First-principles data

When GaPd2Zr (#194) is calculated with PET-MAD-S 1.6 (machine-learned potential), the atomic volume is 17 Å^3/atom.
We ran GGA-PBEsol on AlGe4Ni3Y2 (#115) and found that its atomic volume is 16 Å^3/atom.
We ran HSE on NiTa7 (#229) ((110) in-plane biaxial strain of +2.25%) and found that its calculated band gap is 0.0 eV.
We ran r²SCAN+rVV10+SOC on C4H10F4SnS2 (#14) and found that its E_form is -0.8 eV per atom.
When HfS8Se2Sn4 (#156) is calculated with r²SCAN+rVV10, the E_form is -0.8 eV per atom.
When C3H9IPb (#11) is calculated with r²SCAN+D3(BJ), the atomic volume is 13 Å^3/atom.
When BaMg2Si2O7 (C2/c) (+1% uniaxial strain along [100]) is calculated with GW (G₀W₀@r²SCAN), the calculated direct band gap is 7.336 eV.
When CdMg2Te4Zn (#6) is calculated with GGA-PBEsol, the effective mass of electrons is 0.11 m0.